First-principles data

crystal & space group & theory & result \\
\hline
MgGa2Te2Se2 & P1 & r2SCAN+rVV10 shifted to the HSE06 gap & n_∞ 2.64; optical dielectric constant 6.98; refractive index n (λ = 589 nm) 2.92; zero-frequency electronic birefringence Δn(0) 0.066; birefringence (λ = 589 nm) 0.131; photon energy at which the direct absorption coefficient reaches 1 μm⁻¹ 2.60 eV \\
cupric metaphosphate & C2/c & r2SCAN shifted to the HSE06 gap & n_∞ 1.65; optical dielectric constant 2.71; refractive index n (λ = 589 nm) 1.66; zero-frequency electronic birefringence Δn(0) 0.063; birefringence (λ = 589 nm) 0.068; Abbe coefficient 49 \\
TlGeBr2Cl & Cm & r2SCAN+rVV10 shifted to the HSE06 gap & n_∞ 2.38; optical dielectric constant 5.69; refractive index n (λ = 589 nm) 2.64; zero-frequency electronic birefringence Δn(0) 0.304; birefringence (λ = 589 nm) 0.380; photon energy at which the direct absorption coefficient reaches 1 μm⁻¹ 1.44 eV \\
Fr2RuO2F4 & C2/m & r2SCAN shifted to the HSE06 gap & n_∞ 1.82; optical dielectric constant 3.32; refractive index n (λ = 589 nm) 1.87; zero-frequency electronic birefringence Δn(0) 0.494; birefringence (λ = 589 nm) 0.573; Abbe coefficient 20 \\